DFT results

compound & system & theory & remark & result \\
\hline
gas-phase reaction PH2(OEt) → PH2(OH) + C2H4 & - & ωB97M-V//PBE0-D3(BJ) & not checked against measurements & single-step enthalpy barrier at 298 K 263.3 kJ mol⁻¹; ΔG‡ (298 K, 1 bar), one step 261 kJ mol⁻¹; ΔG‡ (500 K, 1 bar), one step 259 kJ mol⁻¹; ΔG‡ (700 K, 1 bar), one step 257 kJ mol⁻¹ \\
gas-phase reaction GeMe3(NiPr2) → GeMe3(NHiPr) + propene & - & ωB97M(2)//PBE0-D3(BJ) & not checked against measurements & single-step enthalpy barrier at 298 K 264.1 kJ mol⁻¹ \\
gas-phase reaction Hf(CH3)2Cp2 + Si(NH2)4 → Hf(NHSi(NH2)3)(CH3)Cp2 + CH4 & second reactant: a molecular model of an amino group; surface modeled: silicon nitride & r2SCAN-D4//ωB97X-D3(BJ) & not checked against measurements & enthalpy of the singlet transition state relative to the separated reactants at 298 K 52.4 kJ mol⁻¹ \\
gas-phase reaction HfCp2Cl2 + C6H5OH → Hf(OC6H5)CpCl2 + CpH & second reactant: a molecular model of a phenolic hydroxyl; surface modeled: an oxidised carbon mask, or a resist & r2SCAN-D4//ωB97X-D3(BJ) & not checked against measurements; part of the path wasn't followed, so the barrier may be higher & enthalpy of the singlet transition state relative to the separated reactants at 298 K 49.2 kJ mol⁻¹ \\
the gas-phase reaction IrCl3 + NH3 → IrCl2(NH2) + HCl & - & ωB97M(2)//PBE0-D3(BJ) & not checked against measurements; the products need a change of spin; the barrier from the reactants' complex may be much higher & ΔH^‡ at 298 K for one step, referenced to isolated reactants 0.8 kJ mol⁻¹ \\
the gas-phase reaction Al(dmap)Cl2 → Al(CH3)Cl2 + CH3N(CH3)CH2CHO & dmap: 1-dimethylamino-2-propoxide & PBE0-D3(BJ) & the same calculation in ωB97M-V missed its lab check on main-group barriers; the saddle lies below the separated products & single-step activation enthalpy at 298 K 279.9 kJ mol⁻¹; entropy of activation at 298 K and 1 bar for a single step -1 J/(mol K) \\
oxidative addition reaction Ir(acac)(CO)$_{2}$ + H$_{2}$ → IrH$_{2}$(acac)(CO)$_{2}$ in the gas phase & acac: acetylacetonate & r2SCAN-D4//ωB97X-D3(BJ) & the same calculation in ωB97M-V missed its lab check on activation energies & enthalpy of the singlet transition state relative to the separated reactants at 298 K 97.1 kJ mol⁻¹ \\
the gas-phase ligand exchange Cu(iPr-amd) + SiH2Cl2 → CuCl + SiH2ClN(C(CH3)(NCH(CH3)2))(CH(CH3)2) & iPr-amd: N,N'-diisopropylacetamidinate & PBE0-D3(BJ)//ωB97X-D3(BJ) & not checked against measurements; the saddle lies below the separated products; a lower saddle may exist & enthalpy of the singlet transition state relative to the separated reactants at 298 K -52.7 kJ mol⁻¹ \\
gas-phase reaction Ta(nPr)Cl4 → TaHCl4 + propene & - & PBE0-D3(BJ) & not checked against measurements; the saddle lies below the separated products & single-step enthalpy barrier at 298 K 93.6 kJ mol⁻¹; ΔS‡ (298 K, 1 bar), one step -8 J/(mol K) \\
gas-phase oxidative addition IrCp(CO) + CH4 → IrH(CH3)Cp(CO) & - & r2SCAN-D4//ωB97X-D3(BJ) & the same calculation in ωB97M-V missed its lab check on activation energies; strong spin-orbit coupling is left out & enthalpy barrier at 298 K with respect to the free reactants on the triplet potential energy surface 124.3 kJ mol⁻¹ \\
oxo-transfer reaction WOCl$_{4}$ + CO → WCl$_{4}$ + CO$_{2}$ in the gas phase & - & PW6B95-D3(BJ)//ωB97X-D3(BJ) & the same calculation in ωB97M-V missed its lab check on activation energies; part of the path wasn't followed, so the barrier may be higher; a far lower saddle may exist; strong spin-orbit coupling is left out & enthalpy of the singlet transition state relative to the separated reactants at 298 K 145.9 kJ mol⁻¹ \\
the gas-phase abstraction MoO2Br2 + CH3 → MoO2Br + CH3Br & - & ωB97M-V//ωB97X-D3(BJ) & this method missed its lab check on activation energies & activation enthalpy ΔH‡ at 298 K for the doublet pathway from isolated reactants 44.9 kJ mol⁻¹ \\
gas-phase reaction In(vinyl)Cl2 → InHCl2 + C2H2 & - & r2SCAN-D4//PBE0-D3(BJ) & not checked against measurements & single-step enthalpy barrier at 298 K 248.1 kJ mol⁻¹ \\
the gas-phase reaction Mo(NtBu)2(NMe2)2 + HF → Mo(NtBu)2F(NMe2) + HNMe2 & - & ωB97M(2)//PBE0-D3(BJ) & not checked against measurements; the reactants first form a complex; the barrier from the reactants' complex may be much higher & ΔH^‡ at 298 K for one step, referenced to isolated reactants -27.3 kJ mol⁻¹ \\
gas-phase reaction Al(iBu)3 + NH3 → Al(iBu)2(NH2) + isobutane & - & PBE0-D3(BJ) & not checked against measurements; the barrier from the reactants' complex may be much higher & ΔH^‡ at 298 K for one step, referenced to isolated reactants 6.7 kJ mol⁻¹; ΔS‡ (298 K, 1 bar), one step, relative to separated reactants -149 J/(mol K) \\
gas-phase reaction Al(C2H5)2(EtCp) → Al(cyclo[C(CH2CH2)CHCHCHCH])(C2H5) + C2H6 & - & rev-vdW-DF2//PBE0-D3(BJ) & the same calculation in ωB97M-V missed its lab check on main-group barriers & single-step activation enthalpy at 298 K 176.3 kJ mol⁻¹ \\